Simulation summary

[r2SCAN+rVV10] cristobalite-like GeSe₂ [I-42d], Ba-on-Ge substitution (Ba_Ge) (remark: this charge state isn't settled): Ba–Se nearest-neighbour bond length for charge -2 = 3.04 Å, magnitude of the Ba displacement from its lattice site for defect charge -2 = 0.12 Å